Compound & Space group & Theory & Remark & Result \\
\hline
Ta-Ga compound TaGa & Cmcm & r2SCAN+rVV10 & - & Wulff shape elongation 1; flatness of the minimum-surface-energy crystal shape 1.05; percentage area of the main crystallographic form in the equilibrium habit 56 %; area-averaged γ of the equilibrium crystal shape (ECS) 2.091 J/m2; E_form (5 nm NP) -0.012 eV atom⁻¹; ECS sphericity 0.91 \\
scandium tin sulfide (Sc4SnS2) & Cmcm & r2SCAN+rVV10 & - & Wulff shape elongation 1.16; flatness of the minimum-surface-energy crystal shape 1.03; percentage area of the main crystallographic form in the equilibrium habit 54 %; area-averaged γ of the equilibrium crystal shape (ECS) 1.138 J/m2; E_form (5 nm NP) -1.323 eV atom⁻¹; ECS sphericity 0.90 \\
VMnCo4Si2 & R-3m & r2SCAN & - & Wulff shape elongation 1; flatness of the minimum-surface-energy crystal shape 1.04; area-averaged γ of the equilibrium crystal shape (ECS) 2.46 J/m2; E_form (5 nm NP) -0.272 eV atom⁻¹; ECS sphericity 0.94 \\
Mg14CdAl & P-6m2 & r2SCAN & - & Wulff shape elongation 1; flatness of the minimum-surface-energy crystal shape 1.13; percentage area of the main crystallographic form in the equilibrium habit 45 %; area-averaged γ of the equilibrium crystal shape (ECS) 0.67 J/m2; E_form (5 nm NP) 0.111 eV atom⁻¹; ECS sphericity 0.93 \\
Hg4Te3S & P-4m2 & r2SCAN+rVV10 & with most of the surface rearranged & Wulff shape elongation 1.15; flatness of the minimum-surface-energy crystal shape 1; percentage area of the main crystallographic form in the equilibrium habit 56 %; area-averaged γ of the equilibrium crystal shape (ECS) 0.22 J/m2; E_form (5 nm NP) -0.093 eV atom⁻¹ \\
In-Al-Bi compound InAlBi2 & I-42d & r2SCAN+rVV10 & - & Wulff shape elongation 1; flatness of the minimum-surface-energy crystal shape 1.006; area-averaged γ of the equilibrium crystal shape (ECS) 0.52 J/m2; E_form (5 nm NP) 0.135 eV atom⁻¹; ECS sphericity 0.95 \\
Ti-Bi compound Ti3Bi & Cmcm & r2SCAN & - & Wulff shape elongation 1.35; flatness of the minimum-surface-energy crystal shape 1.098; percentage area of the main crystallographic form in the equilibrium habit 40 %; area-averaged γ of the equilibrium crystal shape (ECS) 1.02 J/m2; E_form (5 nm NP) 0.012 eV atom⁻¹ \\
3R-niobium diselenide & - & rev-vdW-DF2 & - & Wulff shape elongation 1; flatness of the minimum-surface-energy crystal shape 3.88; percentage area of the main crystallographic form in the equilibrium habit 52 %; area-averaged γ of the equilibrium crystal shape (ECS) 0.44 J/m2; E_form (5 nm NP) -0.766 eV atom⁻¹; ECS sphericity 0.69 \\